{"formula": "hexagonal CdTe", "case": "uniaxial ε_[0001] = +1%, ε_⊥ = 0", "xc": "LDA", "wavenumber of the lowest-lying optical phonon at the Brillouin zone centre (negative if imaginary) [cm^-1]": 28.15}
{"formula": "Ti5Al2", "sg": "C2/m", "case": "at 6 GPa", "xc": "HSE06", "wavenumber of the lowest-lying optical phonon at the Brillouin zone centre (negative if imaginary) [cm^-1]": 175.5}
{"formula": "CoCu2SiSe4", "sg": "I-42m", "xc": "r2SCAN", "remark": "not the ground state", "wavenumber of the lowest-lying optical phonon at the Brillouin zone centre (negative if imaginary) [cm^-1]": 70.54}
{"formula": "CuCsSe", "sg": "Cmcm", "case": "[100] axis strained uniaxially by -1.2%", "xc": "LDA", "wavenumber of the lowest-lying optical phonon at the Brillouin zone centre (negative if imaginary) [cm^-1]": 22.11}
{"formula": "L10 IrV", "case": "[110], [001] shear strain component = +5.4%", "xc": "PBEsol+D3(BJ)-ATM", "wavenumber of the lowest-lying optical phonon at the Brillouin zone centre (negative if imaginary) [cm^-1]": 168.1}
{"formula": "CaIr2SiGe", "sg": "I4mm", "xc": "HSE12s", "wavenumber of the lowest-lying optical phonon at the Brillouin zone centre (negative if imaginary) [cm^-1]": 129.5}
{"formula": "In₂RhY", "sg": "Cmcm", "xc": "HSE06", "wavenumber of the lowest-lying optical phonon at the Brillouin zone centre (negative if imaginary) [cm^-1]": 82.56}
{"formula": "CuNiLa₂", "sg": "Amm2", "xc": "PBEsol", "wavenumber of the lowest-lying optical phonon at the Brillouin zone centre (negative if imaginary) [cm^-1]": 70.56, "electron-phonon coupling constant λ": 1.072, "electronic mean free path at T = 300 K [nm]": 1.758}
{"formula": "CuYOSe", "sg": "P4/nmm", "case": "pressurized to 2.5 GPa", "xc": "N12", "wavenumber of the lowest-lying optical phonon at the Brillouin zone centre (negative if imaginary) [cm^-1]": 73.72, "mean electronic dielectric constant ε_∞": 7.901, "orientationally averaged refractive index in the long-wavelength limit": 2.811}
{"formula": "paraelectric Al₂BaO₄", "xc": "r2SCAN", "wavenumber of the lowest-lying optical phonon at the Brillouin zone centre (negative if imaginary) [cm^-1]": 61.31}
{"formula": "Al₂Ni₃PdTi₂", "sg": "P-4m2", "xc": "PBEsol", "wavenumber of the lowest-lying optical phonon at the Brillouin zone centre (negative if imaginary) [cm^-1]": 67.81}
{"formula": "AlYLa₂O₆", "sg": "R-3", "xc": "PET-MAD-S 1.6+D3(BJ) (machine-learned potential)", "wavenumber of the lowest-lying optical phonon at the Brillouin zone centre (negative if imaginary) [cm^-1]": 76.03, "mean κ_lat (T = 300 K) [W/(m·K)]": 1.851, "lattice thermal conductivity perpendicular to the c axis at 300 K [W/(m·K)]": 1.905, "lattice thermal conductivity κ_L along c at 300 K [W/(m·K)]": 1.741, "average κ_L at 300 K (isotopically pure) [W/(m·K)]": 1.851}